Computed values

[DFT (PBE)] ordered Ga0.5Al0.5N (space group P3m1), -1.5% biaxial strain in (0001), no Poisson relaxation: calculated band gap = 2.6 eV
[DFT (PBEsol)] Sr2PtTeO6 (space group C2/m) (remark: without LO-TO splitting): highest-frequency Γ mode without LO–TO splitting = 648 cm^-1
[rigid-ion Morse (force field)] ilmenite-type TiZnO3, +1.2% (11-20) biaxial strain: atomic volume = 11 Å³/atom
[DFT-LDA] Mg6Se5Te (space group R3): E_form = -1.2 eV atom⁻¹